Calculated properties

In4AlAs2Bi3 (space group Imm2, no. 44), on the lattice of In4AlAs2Sb3 / HSE06 / calculated bandgap energy 0.00 eV
BaSrFe2N6 (space group Fm-3m, no. 225) / HSE06 / calculated bandgap energy 0.00 eV
ZnHfN2 (space group P3m1, no. 156), +1.5% uniaxial strain along [0001] / evGW0@r²SCAN / calculated bandgap energy 3.27 eV
Li2Al2Se3Te (space group C2, no. 5) / DD-PBE0 / calculated bandgap energy 3.93 eV